Simulation summary

KLiAgVTe₄ in I-4, no. 82 by r²SCAN+SOC → V/N 32.9 A^3/atom
In2H2IBr3 in P3m1 by LDA → density of states N(E) averaged over approximately EF ± 0.2 eV 0.213 states/eV per atom
LiLaS₂ in P-3m1, no. 164 by TASK → electron band mass 0.83 m0
wurtzite beryllium monoxide in P6₃mc, no. 186, under uniaxial strain of +2% in the [1-100] direction by r²SCAN+D3(BJ) → energy relative to the unstrained structure 3.527 meV atom⁻¹, uniaxial normal stress (compression negative) 8.304 GPa
ZnSe (zinc monoselenide) in P3m1, no. 156 by HSE06 → calculated Eg 2.46 eV [experimental value: ZnSe (phase not stated): band gap 2.8 eV (77 K)]
HfIrCu in Cmcm, no. 63 by HSE06 → V/N 16.2 A^3/atom
Ba₂Ag₅AsSe₅S in Cm, no. 8 by r²SCAN+rVV10 → hole effective mass (harmonic mean over directions) 1.013 m0
CoNiCu in I4mm, no. 107 by OFR2 → net magnetization 0.75 μ_B/atom